Simulation summary

GaAlPt2Ca in P4/nmm by r2SCAN → bulk elastic modulus 119 GPa
MgGaInO4 in R3m by r2SCAN → bulk elastic modulus 169 GPa
Sr4SSe3 in Cmmm, on the lattice of Ba4SSe3 by r2SCAN → bulk elastic modulus 20 GPa
PtRu6Rh in P-6m2 by PET-OMat-S (machine-learned potential) → bulk elastic modulus 284 GPa